Calculated properties

We ran r²SCAN on a Sc-on-In substitution in ZB indium phosphide (charge 0) and found that its mean QTAIM charge q(P) of 4 atoms 2.5 Å from the centre of the defect is -1.04 e and its mean QTAIM charge q(In) of 11 atoms 4.2 Å from the centre of the defect is 0.82 e.